Calculated properties

- α-cristobalite SiO2(101) with 4.9 single silanols per nm², band of the Si-O stretch of OH bonded to Hf and Si (one mode per cell) at the reacting site before the step O-Hf(OMe)3* → O-HfH(OMe)2* + H2C=O (earlier: Hf(OMe)4 monomer binds at O-H and loses OMe as MeOH), 1.6 nm² cell: DFT-PBEsol (remark: not checked against measurements) infrared intensity per cell for polarization perpendicular to the surface 63 km/mol
- hydroxyl-terminated α-Al2O3(0001) (15.3 μ-OH/nm²), band of the antisymmetric deformation of CH3 bonded to Si (6 modes per cell) at the reacting site before the step O-SiMe3* + Al2Me6 → O-Al2Me5* + SiMe4 (earlier: SiMe3(NMe2) binds at O-H and loses NMe2 as HNMe2), cell covering 1.4 square nanometres: rev-vdW-DF2 (remark: not checked against measurements) infrared intensity per cell for polarization perpendicular to the surface 9.0 km/mol